First-principles data

With PBEsol + Landauer transport, we obtain for the Al-rich antiphase boundary on (1 0 0) with displacement vector 1/2[1 -1 0] in L12 Al3Sc (remark: the same calculation in r2SCAN missed its lab check on pure metals' clean boundaries) a resistance–area product (RA) of 1.38 fΩ m², an electron reflection coefficient R (mean) of 44.5 % and a specific Landauer conductance (per unit area) of 0.3232 ×10¹⁵ S/m².
With ωB97M-V//ωB97X-D3(BJ), we obtain for the gas-phase dissociative electron attachment e⁻ + ZrF3(OH) → ZrF3 + OH⁻ (remark: not checked against measurements) a thermochemical threshold Eth(0 K) of 3.83 eV.
Calculations on an O adatom on Pt(111) with r²SCAN+rVV10 (remark: this method missed its lab check on barriers; the program warned about an electronic state) yield an Ed (hopping, easiest direction) of 0.735 eV.
Calculations on an isolated neutral Li–Tc atom pair (most stable electronic state found, plus sign indicates excess positive charge on the Tc side) with scalar-relativistic r²SCAN yield a dipole at 0.8 Å internuclear separation of 2.81 D, a dipole at 0.9 Å internuclear separation of 2.63 D, a dipole at 1 Å internuclear separation of 2.36 D, a dipole at 1.1 Å internuclear separation of 2.04 D, a dipole at 1.2 Å internuclear separation of 1.67 D and a dipole at 1.3 Å internuclear separation of 1.14 D.
With PBEsol + Landauer transport, we obtain for the CsCl-type RhAl(110) / 8 O atoms per nm² / CsCl-type RhAl(110) junction (listed from the bottom up, close-packed rows parallel) (remark: the same calculation in r2SCAN missed its lab check on sharp joins of pure metals; an idealized interface; a lower structure may exist) a resistance–area product (RA) of 4.34 fΩ m², an electron reflection coefficient R (mean) of 64.6 % and a specific Landauer conductance (per unit area) of 0.1488 ×10¹⁵ S/m².
With DFT-HSE06, we obtain for an O vacancy in alpha-quartz silica (lowest-energy configuration for each charge state) (remark: not checked against measurements) a (2+/0) defect level above the top of the valence band of 2.50 eV, a pressure coefficient of the (+2/0) transition level relative to the valence band maximum of -22 meV/GPa and a d(EC − ET)/dp, +2/0 level of 127 meV/GPa.
With LAK, we obtain for hexagonal WC (space group P-6m2) (remark: not checked against measurements) a G/A (ballistic) across (0001) of 0.191 ×10¹⁵ S/m², a G/A (ballistic) across (10-10) of 0.202 ×10¹⁵ S/m², a G/A (ballistic) across (11-20) of 0.202 ×10¹⁵ S/m², a G/A (ballistic) across (10-11) of 0.210 ×10¹⁵ S/m² and an orientation-averaged ballistic conductance per unit area of 0.206 ×10¹⁵ S/m².
Calculations on a surface Zn atom (bonded to 3 O; 0.3 Å below the surface's top heavy atom; one of 8 alike) of bare w-ZnO(10-10) with PBEsol ΔSCF on r²SCAN+rVV10 geometries yield a Zn 2p3/2 core-level shift with respect to the substrate line of 0.78 eV.
With harmonic transition-state theory on r²SCAN+rVV10//rev-vdW-DF2, we obtain for CH3N(C)CH2CH2NCH(a) → CH3N(C)CH2CH2N(a) + CH(a), NiAl(110), Al/Ni termination (remark: the same calculation in rev-vdW-DF2 missed its lab check on barriers) a log10(kf/s⁻¹) at 200 °C of 2.9, a log10(kf/s⁻¹) at 300 °C of 4.7, a log10(kf/s⁻¹) at 400 °C of 6.0 and a log10(k_rev/s⁻¹) at 300 °C, per site at unit coverages of 1.8.
With r²SCAN with semicore states, we obtain for a Ga atom (bonded to 4 O at 1.81 to 1.89 Å) in non-crystalline In–Ga–Zn oxide with [In]:[Ga]:[Zn] = 1:1:2 (defect-free, melt-quenched sample 4) (remark: such values missed their lab check; a learned potential made the glass) a nuclear quadrupole coupling constant C_Q of ⁷¹Ga of 22.2 MHz.
Calculations on the reaction CH2N* → CH2* + N* on Si-terminated hexagonal MoSi2(10-11) with r²SCAN+rVV10//rev-vdW-DF2 (remark: not checked against measurements) yield a ΔE of reaction with adsorbates at infinite separation of -0.15 eV.
With DFT-r2SCAN, we obtain for a Ga atom (with a share of the trapped electrons; neighbours O at 1.86, 1.91 and 1.92 Å; nearest metal Ga at 2.40 Å; 3.16 Å from the defect) at interstitial H (charge -1; as a hydroxyl; nearest metals Zn at 2.5 Å, Ga at 2.5 Å, Ga at 2.6 Å, Ga at 2.8 Å and Ga at 3.2 Å) in non-crystalline In–Ga–Zn oxide with [In]:[Ga]:[Zn] = 2:3:1 (remark: such values missed their lab check; a learned potential made the glass; metals trap two of the electrons, and in HSE06 such forms are almost never as stable as charge +1) a nuclear quadrupole coupling constant C_Q of ⁷¹Ga of -26.0 MHz and a quadrupolar asymmetry parameter ηQ of 0.18.
With r²SCAN+rVV10 on r²SCAN geometries, we obtain for an interstitial Al solute atom in hydrogenated amorphous silicon carbonitride SiCN:H (21% H) (defect charge 0, energetically preferred site of each cell, arithmetic mean over cells) (remark: not checked against measurements; the glass is a bond-switching model; the guest binds to a flaw of the glass in some cells; an electronic state is unsure) a solution energy with respect to elemental bulk Al of -2.28 eV and a solution energy relative to a free aluminum atom of -6.02 eV.
Calculations on the CHCHC(O)CHCCHC* fragmentation step giving CCHCCHCO* + C2H2* on an Ni(111) slab with harmonic transition-state theory on optB88-vdW//rev-vdW-DF2 (remark: the same calculation in rev-vdW-DF2 missed its lab check on barriers) yield a log10(kf/s⁻¹) at 200 °C of 6.8, a log10(kf/s⁻¹) at 300 °C of 7.9, a log10(kf/s⁻¹) at 400 °C of 8.7 and a log10(k_rev/s⁻¹) at 300 °C, per site at unit coverages of 3.8.
Calculations on the reaction Ge-H* + SiH4 → Ge-SiH3* + H2 on dimerized Ge(100)-(2×1) surface saturated with one H atom per dimer atom (1.28 nm² surface unit cell, gas-phase pressure of 10 Pa) with transition-state theory on HSE06-D3(BJ)//r²SCAN+rVV10 (remark: not checked against measurements; other bonds change too) yield a 250 °C desorption rate constant of the gaseous product, as log10(k/s⁻¹) of 12.0.
Calculations on a Zn atom (bonded to 4 O at 1.91 to 2.04 Å) in a-InGaZnO4 (low density, 5.24 g/cc) (defect-free, melt-quenched sample 1) with LAK on r²SCAN geometries (remark: such values missed their lab check; a learned potential made the glass) yield a QCC C_Q for Zn-67 of 36.5 MHz.